Crystal & Functional & Remark & Reaction energy for dissociation at 0 K [eV] \\
\hline
gas-phase dissociation InMe2(NEt2)⁺ → InMe(NEt2)⁺ + CH3 & ωB97M-V//ωB97X-D3(BJ) & not checked against measurements & 1.68 \\
the gas-phase dissociation InMe2(OH)⁻ → InMe(OH)⁻ + CH3 & ωB97M-V//ωB97X-D3(BJ) & not checked against measurements & 1.42 \\
reaction TiCl$_3$I⁺(g) → TiCl$_3$⁺(g) + I(g) & ωB97M-V//ωB97X-D3(BJ) & not checked against measurements & 1.53 \\
fragmentation [NbBr]⁺ → [Nb]⁺ + Br (gas phase) & ωB97M-V//ωB97X-D3(BJ) & not checked against measurements; includes a large, rough spin-orbit shift; an atom's spin-orbit lowering may be too small & 3.30 \\